First-principles data

Compound & Space group & Theory & Result \\
\hline
Fe3CrSn2(PO4)6 & R3 & r²SCAN+U & valence-band effective DOS at 300 K 3.7e+20 cm^-3; energy offset ΔE to the next same-spin valence band 0.79 eV; energy separation between the spin-up and spin-down valence-band maxima 0.06 eV \\
Mg2Fe7O12 & C2/c & r²SCAN+U & valence-band effective DOS at 300 K 2e+20 cm^-3; energy offset ΔE to the next same-spin valence band 0.02 eV; energy separation between the spin-up and spin-down valence-band maxima 0.84 eV \\
CsFeO4 & Pnma & r²SCAN+U & valence-band effective DOS at 300 K 1.2e+21 cm^-3; energy offset ΔE to the next same-spin valence band 0.00 eV; energy separation between the spin-up and spin-down valence-band maxima 0.72 eV \\
RbNpSn2Br8 & P2/m & r²SCAN+rVV10 & valence-band effective DOS at 300 K 1.8e+20 cm^-3; energy offset ΔE to the next same-spin valence band 0.04 eV; energy separation between the spin-up and spin-down valence-band maxima 0.91 eV \\
RbCoInCl6 & C2 & r²SCAN+U+rVV10 & valence-band effective DOS at 300 K 4.6e+20 cm^-3; energy offset ΔE to the next same-spin valence band 0.00 eV; energy separation between the spin-up and spin-down valence-band maxima 0.06 eV \\
PuBrCl3 & Cmcm & r²SCAN+rVV10 & valence-band effective DOS at 300 K 2.1e+20 cm^-3; energy offset ΔE to the next same-spin valence band 0.00 eV; energy separation between the spin-up and spin-down valence-band maxima 0.37 eV \\
Na2AgNiF6 & P2_1/c & r²SCAN+U & valence-band effective DOS at 300 K 4.6e+19 cm^-3; energy offset ΔE to the next same-spin valence band 0.40 eV; energy separation between the spin-up and spin-down valence-band maxima 0.53 eV \\
CeBr2Cl & P2_1/m & r²SCAN+U & valence-band effective DOS at 300 K 1.9e+21 cm^-3; energy offset ΔE to the next same-spin valence band 0.00 eV; energy separation between the spin-up and spin-down valence-band maxima 0.69 eV \\
U2AmO6 & P2 & r²SCAN+U & valence-band effective DOS at 300 K 1e+20 cm^-3; energy offset ΔE to the next same-spin valence band 0.02 eV; energy separation between the spin-up and spin-down valence-band maxima 2.70 eV \\
Rb3EuSb2O6 & P-3m1 & r2SCAN meta-GGA & valence-band effective DOS at 300 K 4.7e+20 cm^-3; energy offset ΔE to the next same-spin valence band 0.00 eV; energy separation between the spin-up and spin-down valence-band maxima 0.09 eV \\
BaPb2P2 & R-3m & r²SCAN+rVV10 & valence-band effective DOS at 300 K 3.2e+18 cm^-3; E(VB) − E(VB−1) 1.18 eV \\
Bi2VSe4 & C2/m & r²SCAN+rVV10 & valence-band effective DOS at 300 K 4.8e+19 cm^-3; energy offset ΔE to the next same-spin valence band 0.19 eV; energy separation between the spin-up and spin-down valence-band maxima 1.11 eV \\
ZnFeVO4 & C2/m & r²SCAN+U & valence-band effective DOS at 300 K 7.7e+19 cm^-3; energy offset ΔE to the next same-spin valence band 0.03 eV; energy separation between the spin-up and spin-down valence-band maxima 1.24 eV \\
HgVSbCl6 & P312 & r²SCAN+U+rVV10 & valence-band effective DOS at 300 K 1.9e+20 cm^-3; energy offset ΔE to the next same-spin valence band 0.13 eV; energy separation between the spin-up and spin-down valence-band maxima 0.07 eV \\
AgZnNiF6 & C2/c & r²SCAN+U & valence-band effective DOS at 300 K 2.6e+20 cm^-3; energy offset ΔE to the next same-spin valence band 0.00 eV; energy separation between the spin-up and spin-down valence-band maxima 0.18 eV \\
Ca2MgPuO6 & P21/c & r2SCAN meta-GGA & valence-band effective DOS at 300 K 1.6e+20 cm^-3; energy offset ΔE to the next same-spin valence band 0.00 eV; energy separation between the spin-up and spin-down valence-band maxima 1.26 eV \\
Rb4Y3PuSe8 & R-3m & r²SCAN+rVV10 & valence-band effective DOS at 300 K 1.6e+20 cm^-3; energy offset ΔE to the next same-spin valence band 0.00 eV; energy separation between the spin-up and spin-down valence-band maxima 0.95 eV \\
Eu3Y(PO4)4 & Cm & r2SCAN meta-GGA & valence-band effective DOS at 300 K 2e+21 cm^-3; energy offset ΔE to the next same-spin valence band 0.00 eV; energy separation between the spin-up and spin-down valence-band maxima 0.18 eV \\
Ag3NpCl7 & Cm & r²SCAN+rVV10 & valence-band effective DOS at 300 K 4.9e+20 cm^-3; energy offset ΔE to the next same-spin valence band 0.15 eV; energy separation between the spin-up and spin-down valence-band maxima 0.04 eV \\
La3NpO4Cl4 & P4mm & r2SCAN meta-GGA & valence-band effective DOS at 300 K 1.1e+20 cm^-3; energy offset ΔE to the next same-spin valence band 0.30 eV \\
NaTl2CrF6 & Fm-3m & r²SCAN+U & valence-band effective DOS at 300 K 4.2e+20 cm^-3; energy offset ΔE to the next same-spin valence band 0.00 eV; energy separation between the spin-up and spin-down valence-band maxima 0.84 eV \\
BaBeNpS4 & P2_1/m & r2SCAN meta-GGA & valence-band effective DOS at 300 K 1.5e+19 cm^-3; energy offset ΔE to the next same-spin valence band 0.03 eV; energy separation between the spin-up and spin-down valence-band maxima 0.05 eV \\
Cs2VBr5Cl & Fmm2 & r²SCAN+U+rVV10 & valence-band effective DOS at 300 K 1.1e+20 cm^-3; energy offset ΔE to the next same-spin valence band 0.02 eV; energy separation between the spin-up and spin-down valence-band maxima 0.00 eV \\
C16H12Br2CuN8 & P-1 & r²SCAN+rVV10 & valence-band effective DOS at 300 K 4.9e+20 cm^-3; energy offset ΔE to the next same-spin valence band 0.46 eV; energy separation between the spin-up and spin-down valence-band maxima 0.48 eV \\